Computed values

formula; symmetry; system; functional; remark; ΔEf [eV atom⁻¹]; measured
S5 Ta2; I4/mmm, No. 139; -; LDA; -; -0.58; -
ordered Sb2Se1.5Te1.5; P-1, No. 2; -; PET-OMat-S+D3(BJ) (machine-learned potential); -; -0.19; -
rock-salt GeC; Fm-3m; -; PBEsol; -; 1.15; -
Pb3 Se1 Te2; P-6m2, No. 187; -; PBEsol; -; -0.37; -
NaCsTe; P4/nmm; -; PET-OMAD-S (machine-learned potential); -; -0.74; -
CuZnH2; P4/mmm; -; r2SCAN; -; 0.56; -
Ag1 Ca2 Pb1; Amm2, No. 38; -; revPBE+D3(BJ); doubtful: it includes the strain energy of another functional's geometry; -0.40; -
Ga4 In2 N3 Sb3; Cm, No. 8; -; rSCAN; doubtful: it includes the strain energy of another functional's geometry; 0.02; -
As1 Ga2 In1 N2; Imm2, No. 44; -; PBEsol; -; -0.13; -
Sn3C2Ge; Imm2; -; r2SCAN+rVV10; doubtful: it includes the strain energy of another functional's geometry; 0.63; -
6H-SiC; P63mc; started as P63mc (form 2); r2SCAN+D3(BJ); -; -0.38; formation enthalpy -63.5 kJ/mol (6H)
Hg1 Mg1 O3 Zn1; P3m1, No. 156; -; revPBE; -; -1.49; -